zincblende indium phosphide in #216, O_P-Si_In associate, charge +2, atom: P with 1 Si at 2.30 Å and 3 In at 2.60 to 2.61 Å, 2.3 Å from the defect by HSE06 ΔSCF on r²SCAN geometries (remark: such values missed their lab check, which had only other elements; one k-point can split like atoms by about 0.3 eV) => core-level P 2p binding-energy shift (relative to the perfect crystal) 0.74 eV